{"formula": "Hg3ZnTe4", "sg": "P-4m2", "xc": "PET-OMAD-S (machine-learned potential)", "formation energy per atom [eV/atom]": -0.19}
{"formula": "NaLiTa2O6", "sg": "R3", "xc": "DFT-PBE", "remark": "doubtful: it includes the strain energy of another functional's geometry", "formation energy per atom [eV/atom]": -2.64}
{"formula": "IrNi3Si4", "sg": "Pm", "xc": "MACE-MPA-0 (machine-learned potential)", "formation energy per atom [eV/atom]": -0.55}
{"formula": "Sr2BiNbO6", "sg": "Pmm2", "xc": "MACE-MPA-0 (machine-learned potential)", "formation energy per atom [eV/atom]": -2.51}
{"formula": "PtNiSi4", "sg": "R-3m", "xc": "WC", "remark": "doubtful: it includes the strain energy of another functional's geometry", "formation energy per atom [eV/atom]": -0.41}
{"formula": "W3MoSe8", "sg": "Pmm2", "xc": "rev-vdW-DF2", "formation energy per atom [eV/atom]": -0.58}
{"formula": "MnFeNi6", "sg": "Fm-3m", "xc": "DFT-PBE", "remark": "doubtful: it includes the strain energy of another functional's geometry", "formation energy per atom [eV/atom]": -0.10}
{"formula": "PdPt2", "sg": "Immm", "xc": "DFT-PBEsol", "formation energy per atom [eV/atom]": -0.02}
{"formula": "Cd2Sn2GeO8", "sg": "C2/m", "xc": "TPSS", "formation energy per atom [eV/atom]": -1.46}
{"formula": "Ru2Ge3", "sg": "P-3m1", "xc": "DFT-PBE", "formation energy per atom [eV/atom]": -0.09}
{"formula": "KScNb2O6", "sg": "P4/mmm", "xc": "DFT-PBE", "formation energy per atom [eV/atom]": -2.46}
{"formula": "Ir3NiSi4", "sg": "Pm", "xc": "revPBE", "formation energy per atom [eV/atom]": -0.62}
{"formula": "GaAl5N4As2", "sg": "P3m1", "xc": "PET-OMAD-S (machine-learned potential)", "formation energy per atom [eV/atom]": -0.66}
{"formula": "BeZnO2", "sg": "I-42d", "xc": "MACE-MPA-0 (machine-learned potential)", "formation energy per atom [eV/atom]": -2.19}
{"formula": "Be3ZnO3S", "sg": "Pm", "xc": "DFT-PBEsol", "formation energy per atom [eV/atom]": -1.92}
{"formula": "Gd6Pd13Zn4", "sg": "Im-3m", "xc": "PBE+U", "formation energy per atom [eV/atom]": -0.80}